Simulation summary

Crystal; Space group; Method; Net moment [μB per atom]
CeTe2; Immm; r²SCAN+rVV10; 0.00